{"formula": "interstitial carbon impurity at the (011) twin interface in C54 TiSi2", "case": "3.53 solute atoms per nm², with a the shortest axis and c the longest", "xc": "LAK + Landauer transport", "remark": "the same calculation in r2SCAN missed its lab check on pure metals' clean boundaries", "change in specific resistance relative to the clean grain boundary [fΩ m²]": 1.21, "Sharvin-corrected specific resistance [fΩ m²]": 2.02, "R̄ [%]": 55.5, "Landauer conductance per unit cross-sectional area [×10¹⁵ S/m²]": 0.2744}